DFT results

When CuCoP2O7 (space group P1) is calculated with r2SCAN+U, the ρ is 4.08 g/cc. We ran r2SCAN+rVV10 on BaGaSi (space group P-6m2) and found that its ρ is 4.93 g/cc, its signed distance to the hull of all other phases (positive above) is -11 meV/atom, its cohesion energy is 3.93 eV atom⁻¹ and its electronic DOS g(E_F) is 0.40 per eV per atom. We ran r2SCAN on orthorhombic Mo₃Nb₂K₄O₁₆ (space group Fmm2) and found that its ρ is 4.52 g/cc, its signed distance to the hull of all other phases (positive above) is 74 meV/atom and its cohesion energy is 5.52 eV atom⁻¹. When TcSBr (space group F-43m) (no spin) is calculated with r2SCAN+rVV10, the ρ is 5.51 g/cc, the cohesion energy is 4.31 eV atom⁻¹ and the electronic DOS g(E_F) is 0.488 per eV per atom. When orthorhombic TiBaO₃ (space group C222₁) is calculated with r2SCAN, the ρ is 5.81 g/cc, the signed distance to the hull of all other phases (positive above) is 6 meV/atom and the cohesion energy is 6.45 eV atom⁻¹. Measurements on TiBaO3 (phase not stated) find a density of 6.02 g/cm³ (with 0.45 wt% Fe2O3). We ran r2SCAN on orthorhombic OsLiO₃ (space group Pnnm) and found that its ρ is 8.33 g/cc, its signed distance to the hull of all other phases (positive above) is 26 meV/atom and its cohesion energy is 5.14 eV atom⁻¹. We ran PBEsol on monoclinic Al₂TlCsO₄ (space group C2) and found that its ρ is 5.73 g/cc. When orthorhombic Lu₃O₃BrCl₂ (space group Pmmn) is calculated with PBE, the ρ is 6.34 g/cc, the signed distance to the hull of all other phases (positive above) is 55 meV/atom and the cohesion energy is 5.82 eV atom⁻¹.